Crystal & Space group & Case & Method & Remark & E_f [eV] \\
\hline
rhombohedral NbV2C2 & R-3m, #166 & neutral vanadium vacancy (Vac(V)), 35-atom supercell, elemental reference states & MACE-MPA-0 (machine-learned potential) & - & 3.63 \\
monoclinic MoBr4 & C2/m, #12 & neutral Mo vacancy (V(Mo)), 30-atom supercell, Mo-rich conditions & r2SCAN+rVV10 & doubtful: the cell, or its vacuum, may be too small for this result & 3.51 \\